Calculated properties

Formula & Space group & Case & Theory & QTAIM charge of the K atom with the defect in the -2 charge state [e] \\
\hline
monoclinic ordered Ga$_{0.125}$Al$_{0.875}$N & Cm, #8 & aluminum-site potassium, chemically ordered alloy, 2a site, 4 N neighbors, mean bond length 1.90 Å & r2SCAN meta-GGA & 0.68 \\